First-principles data

Q: What does r2SCAN on HSE06 geometries give for Ga_Si–V_C in 4H-SiC (4H polytype, charge 0, spin 1/2, on the hexagonal site of Si and the quasi-cubic site of C, about Cs symmetry, nucleus: Si with 4 C at 1.88 to 1.91 Å, 3.05 Å from the atom with the most spin) (remark: the isotropic part lacks core polarization)?
A: The A_iso(²⁹Si) is -22.1 MHz and the ²⁹Si anisotropic HFCC A_aniso (A∥ = A_iso + 2A_aniso) is -2.52 MHz.